| Crystal | Space group | System | Functional | Remark | Substitution energy E_sub [eV] |
|---|---|---|---|---|---|
| ZrSi2 | C2/c | In substituting for Si (next to 4 Si and 4 Zr), 1 in 20 | r2SCAN+rVV10+SOC | doubtful: it includes the strain energy of another functional's geometry | 0.57 |
| Co2CsSe2 | I4/mmm, #139 | point defect Br_Se, 1 of 10 replaced | HSE06 hybrid DFT | doubtful: it includes the strain energy of another functional's geometry | -0.33 |
| stannite ZnCu2GeTe4 | - | point defect Co_Ge, 1 of 4 replaced | r2SCAN meta-GGA | doubtful | 0.41 |
| cadmium stannate (Cd2SnO4) | Pbam, #55 | point defect Cl_O (5-fold site), 1 of 16 replaced | DFT-LDA | doubtful: it includes the strain energy of another functional's geometry | 2.49 |